a Ge dangling bond with three Ge back-bonds in the near-interface region of Ge(001) covered by GeO2 (0.9 Å into the Ge from interface 1, total charge 0, reaction: Ge-H + NH3 → Ge-NH2 + H2) was studied in HISS (remark: one path at one site in one model; an end point may not be fully relaxed; not checked against measurements), where its E_IS − [E(neutral passivated site) + E(NH3, gas)] equals 0.64 eV and its final-state energy minus the summed energies of the separate neutral passivated site and gas-phase NH3 molecule equals 0.85 eV.

Within RPBE, Si dangling bond back-bonded to two Si and one O near the SiO2/Si(001) interface (1.2 Å into the Si from interface 1, total charge 0, reaction: Si-H + NH3 → Si-NH2 + H2) (remark: one path at one site in one model; not checked against measurements) is found to have an E_IS − [E(neutral passivated site) + E(NH3, gas)] of 0.27 eV, an E(TS) w.r.t. isolated passivated site (q = 0) + gas-phase NH3 of 1.27 eV and a final-state energy minus the summed energies of the separate neutral passivated site and gas-phase NH3 molecule of 0.44 eV.